{"compound": "tetragonal Co2B(110) grown on rock-salt MgO(100)", "method": "r2SCAN+rVV10", "shortest interatomic distance across the interface [angstrom]": 2.09, "interface dipole potential step ΔV [eV]": 2.09}
{"compound": "hexagonal Cr2AlC(10-10) grown on rock-salt ThP(100)", "method": "r2SCAN+rVV10", "work of separation (WoS) [J/m2]": 1.60, "shortest interatomic distance across the interface [angstrom]": 2.28, "work function difference (film minus the substrate) [eV]": 1.54}
{"compound": "Ga0.625In0.375As/Al0.5Ga0.5As0.75Sb0.25 heterojunction on a (001) InP substrate", "method": "HSE06 + spin-orbit coupling", "conduction band offset of the second layer with respect to the first layer [eV]": 0.774, "valence band offset of the first layer with respect to the second layer [eV]": -0.017, "calculated bandgap of the first layer [eV]": 0.602, "calculated bandgap of the second layer [eV]": 1.359}
{"compound": "crystalline Pd3Mo on an a-Al2O3 substrate, with 7 O/nm² at the interface", "method": "r2SCAN with HSE06 band edges", "remark": "a learned potential made the glass; doubtful", "hole injection barrier [eV]": 2.776}
{"compound": "hexagonal AlN(11-20) grown on fcc Ni(110)", "method": "r2SCAN+rVV10", "remark": "this method missed its lab check", "film's out-of-plane static permittivity": 7.86}
{"compound": "trigonal SrZn2As2(0001) covered by wurtz-stannite Cu2ZnSiS4(010)", "method": "r2SCAN+rVV10 with HSE06 band edges", "valence band offset of the film with respect to the substrate [eV]": -1.01, "conduction band offset of the film with respect to the substrate [eV]": 0.60}
{"compound": "TaN(10-11) (P-6m2) grown on orthorhombic PtSi(101)", "method": "r2SCAN+rVV10", "work of separation (WoS) [J/m2]": 3.81, "shortest interatomic distance across the interface [angstrom]": 2.57, "work function difference (film minus the substrate) [eV]": -0.70}
{"compound": "Pb(001) in contact with TiO2(001) (brookite type)", "method": "r2SCAN+rVV10", "equilibrium interfacial distance d0 [angstrom]": 2.39}